La$_{15}$FeGe$_9$ [P6$_3$mc, no. 186]
functional: r²SCAN
V/N: 29.8 Å³/atom

Sr$_6$MgAg$_5$ [Immm, no. 71]
functional: r²SCAN
Fermi-level density of states: 0.91 per eV per atom

BaAuZn$_2$P [I4mm, no. 107]
functional: r²SCAN
electronic density of states N(E$_F$) with SO coupling: 0.24 per eV per atom

KIn(TeO$_3$)$_2$ [Pnma, no. 62]
functional: r²SCAN
E$_f$: -1.49 eV atom⁻¹

Rb3Ce2MgSe6 [C2/m]
functional: HSE06
calculated bandgap: 0.25 eV

NASICON-type Na$_4$Hf$_2$Ge$_3$O$_{12}$
functional: r²SCAN
electron effective mass m*: 0.47 m0

La$_5$AgSn$_3$ [P6$_3$/mcm, no. 193]
functional: r²SCAN
electric field gradient (EFG) V$_{zz}$ at silver nuclei: -0.76 ×10²¹ V/m²
asymmetry parameter of the electric field gradient at Ag: 0.00
electric field gradient (EFG) V$_{zz}$ at tin nuclei: 5.48 ×10²¹ V/m²
asymmetry parameter of the electric field gradient at Sn: 0.57

Cr(BF4)2 [C2/m]
functional: r2SCAN+U+rVV10
crystal density: 3.00 g cm⁻³

BaDy2CuO5 [Pnma]
functional: r2SCAN shifted to the HSE06 gap
refractive index n (λ → ∞): 2.01
high-frequency dielectric constant ε$_∞$: 4.02
589 nm refractive index: 2.05
long-wavelength birefringence: 0.085
birefringence at 589 nm: 0.110
V-number: 27

BaPd$_4$Ge [C2/m, no. 12]
functional: r²SCAN
ε$_1$ at 633 nm: -1.4
imaginary part of the dielectric function at 633 nm: 15

Zn2Ga5 [R-3m]
functional: r²SCAN
Im ε$_{inter}$ at ħω = 3 eV: 11
Im ε$_{inter}$ at ħω = 5 eV: 2.3

TeO2 [Pmc21]
functional: r2SCAN+rVV10
mean Te Bader volume: 17.1 Å^3
mean O Bader volume: 14.0 Å^3

Co$_5$PdS$_8$ [F$\bar{4}$3m, no. 216]
functional: r²SCAN
saturation magnetisation μ_0M_s: 0.057 T
spin polarisation at the Fermi level: 62 %

La$_8$InBi$_5$ [I$\bar{4}$, no. 82]
functional: r2SCAN+rVV10
La spin moment magnitude (with SOC): 0.20 μB
net μ$_{spin}$ (SOC): 3.62 μB per formula unit

ScZrGe4 [Amm2]
functional: r²SCAN
E$_f$: -0.61 eV atom⁻¹

Sc$_2$PO [R$\bar{3}$m, no. 166]
functional: r²SCAN
reflectance at a wavelength of 450 nm: 34 %
reflectance at a wavelength of 550 nm: 27 %
reflectance at a wavelength of 633 nm: 34 %
reflectance at a wavelength of 650 nm: 33 %

Sc$_6$RuRh [I4/mmm, no. 139]
functional: r²SCAN
ρ × λ (worst axis): 32.5 ×10⁻¹⁶ Ω m²
current spin polarisation P: 55 %

Fe19Ge12 [C2]
functional: r²SCAN
Fermi-level density of states: 0.51 per eV per atom

Nb$_6$MoPt [I4/mmm, no. 139]
functional: r²SCAN
ρ × λ (worst axis): 15.4 ×10⁻¹⁶ Ω m²

CaMg$_{30}$TiO$_{32}$ [P4/mmm, no. 123]
functional: r2SCAN+U
net magnetization: 0.03 Bohr magnetons per atom

La$_2$NiRh$_4$Ge$_3$ [P$\bar{4}$m2, no. 115]
functional: r²SCAN
d ln M/d ln V: 3.24
incompressibility K: 142 GPa

Mg$_6$PdPt$_5$ [Cmmm, no. 65]
functional: r²SCAN
ħω_p (intraband, unscreened): 6.75 eV
minimum principal-axis bare plasma energy ħω_p,min: 6.22 eV
ħω of the lowest plasmon: 15.67 eV
LSPR quality factor −ε′/ε″ (λ = 633 nm): 0.69
α$_s$ (opaque sample): 30 %
daylight transmittance of a 10 nm film: 28 %

HfZrMo [I4mm]
functional: r²SCAN
mean Hf Bader volume: 18.8 Å^3
mean Zr Bader volume: 17.6 Å^3
mean Mo Bader volume: 24.1 Å^3

TiFeC [P$\bar{6}$2m, no. 189]
functional: r²SCAN
V/N: 9.6 Å³/atom